Simulation summary

Q: What does MACE-MPA-0 (machine-learned potential) give for Au2SiSb [R3m]?
A: The formation energy per atom is 0.07 eV per atom.

Q: What does MACE-MPA-0 (machine-learned potential) give for Sc3GeSe2 [Immm] ([100] axis strained uniaxially by +1.5%)?
A: The average volume per atom is 20.9 Å³ per atom.